{"compound": "orthorhombic CsPrHgTe3 (cesium praseodymium mercury telluride)", "space_group": "Cmcm, #63", "method": "r2SCAN+rVV10", "modulus of rigidity [GPa]": 13, "Young's modulus of elasticity [GPa]": 32}
{"compound": "trigonal Fe-Co-Ga compound Fe2Co3Ga", "space_group": "P-3m1, #164", "method": "DFT-r2SCAN", "crystal elongation from the Wulff construction": 1, "particle flatness (Wulff model)": 1.01, "mean surface energy of the equilibrium morphology [J m-2]": 2.51, "formation energy E_f of 5 nm NPs [eV per atom]": -0.026, "particle sphericity from the Wulff construction": 0.96}
{"compound": "pyrophanite (MnTiO3)", "space_group": "R-3", "system": "(10-17) surface", "method": "r2SCAN+U", "E_surf [J m-2]": 0.96}
{"compound": "hexagonal Sc-Ag-Sn compound ScAgSn", "space_group": "P-62m, #189", "system": "(30-31) facet", "method": "DFT-r2SCAN", "E_surf [J m-2]": 1.17}